First-principles data

HSE06 gives a neutral Te vacancy (site 4 of 5) in CdHg2Zn2Te5 (Cm) (30-atom cell) a calculated max. energy gap near EF of 0.763 eV and a calculated occupied-unoccupied gap of 0.763 eV.
evGW0@r²SCAN predicts that Sc₃PdAg₃O₈ (C2/m, No. 12) has a calculated max. energy gap near EF of 2.822 eV and a calculated occupied-unoccupied gap of 2.822 eV.